Calculated properties

We ran PET-OMAD-S (machine-learned potential) on beta-Nb2C and found that its enthalpy of formation is -0.56 eV/atom. As measured, Nb2C (phase not stated) has a formation enthalpy of -0.6436 eV/atom (298 K).

We ran DFT-PBEsol on Cs2CoF6 [Fm-3m] and found that its average DOS within approximately ±0.4 eV of the Fermi level is 0.480 states/eV per atom, its DOS spin polarization near EF is -93.73 % and its largest atomic spin magnetic moment is 0.769 μB.

When HfTa2CN2 [Immm] is calculated with r2SCAN+SOC, the average DOS within approximately ±0.2 eV of the Fermi level is 0.279 states/eV per atom.

We ran DFT-PBEsol on Sc2ZrPdPt2 [C2/c] and found that its average DOS within approximately ±0.4 eV of the Fermi level is 0.526 states/eV per atom, its modulus of rigidity (Hill average) is 44.76 GPa, its isotropic Young's modulus in the Voigt–Reuss–Hill (VRH) scheme is 121.7 GPa, its highest Γ-point phonon frequency of the simulation cell is 237.7 cm-1, its isotropic Poisson ratio (VRH) is 0.359 and its longitudinal acoustic velocity (polycrystalline average) is 4.458 km/s.

We ran DFT-PBEsol on ScSnIO6 [P312] (-1.2% biaxial strain in the (0001) plane) (remark: without LO-TO splitting) and found that its highest-frequency Γ mode without LO–TO splitting is 619 cm-1.

When L12 Ni3Si is calculated with BEEF-vdW, the lowest zone-center optical phonon frequency (negative if imaginary) is 190.4 cm-1.

We ran DFT-r2SCAN on RbLi2YCl6 [R-3] (+5.4% shear strain between [0001] and [1-100]) and found that its theoretical band gap Eg is 5.79 eV.

We ran MACE-MPA-0 (machine-learned potential) on Hg3Mg3Se5Te [P3m1] (remark: without LO-TO splitting) and found that its highest-frequency Γ mode without LO–TO splitting is 281 cm-1.